Computed values

Compound	Case	Functional	Remark	Result
amorphous Si₃N₄ surface with 4.3 NH₂ and 4.3 NH groups per nm²	surface N atom (bonded to 3 Si, and to Hf of the adsorbate; 1.5 Å below the adsorbate-free surface's top heavy atom) beside intact adsorbed HfBr4, adsorbate coverage of 0.86 per nm²	r2SCAN ΔSCF on r2SCAN+rVV10 geometries	its lab check passed, but had no case like this; one small patch, and a learned potential made the glass; the surface is metastable, as it has a lower form; at best metastable, as a reacted form is lower	N 1s binding energy (referenced to the vacuum level of the adsorbate-free surface, calibrated to one measured line) 402.03 eV; E_B(N 1s) − E_B(substrate N 1s) 1.01 eV; N 1s CLS in the initial-state approximation, relative to the substrate peak 1.41 eV; core-hole screening contribution to the N 1s BE shift relative to the substrate signal -0.40 eV
amorphous SiO₂ with a surface fluorine density of 4.1 nm⁻²	N atom (bonded to 2 C, and to Si of the surface) of intact adsorbed pyridine, adsorbate coverage of 0.69 per nm²	r2SCAN ΔSCF on r2SCAN+rVV10 geometries	its lab check passed, but had no case like this; one small patch, and a learned potential made the glass; the surface is metastable, as it has a lower form	N 1s binding energy (referenced to the vacuum level of the adsorbate-free surface, calibrated to one measured line) 406.20 eV